r2SCAN+rVV10 gives a random mixed crystal of CdSi$_{0.767}$Sn$_{0.233}$P$_{2}$ in I$\bar{4}$2d a volume of 22.0 Å³/atom.
r2SCAN+rVV10 gives a random mixed crystal of SnTe$_{0.375}$Se$_{0.625}$ in Pnma a volume of 29.2 Å³/atom.
r2SCAN meta-GGA predicts that a random alloy of Ni2Hf0.5Ta0.5Al in Fm-3m has a volume of 13.4 Å³/atom.
r2SCAN meta-GGA predicts that triclinic CeHf$_{3}$O$_{8}$ in P$\bar{1}$ has a volume of 12.2 Å³/atom.
r2SCAN meta-GGA predicts that a random mixed crystal of SnS$_{0.5}$O$_{1.5}$ in P4$_{2}$/mnm (remark: The cell didn't keep the structure that is given, since its atoms moved up to 1.2 Å from their sites, so its values are those of a distorted form) has a volume of 14.7 Å³/atom.
r2SCAN+U predicts that a random alloy of Fe0.25Sc0.75F3 in R-3c has a volume of 14.9 Å³/atom.
r2SCAN+U gives a random mixed crystal of Mn$_{0.25}$Mo$_{0.75}$O$_{2}$ in P4$_{2}$/mnm a volume of 11.2 Å³/atom.
r2SCAN+rVV10 predicts that a random mixed crystal of Zr$_{0.633}$Ti$_{0.367}$S$_{3}$ in P2$_{1}$/m has a volume of 20.1 Å³/atom.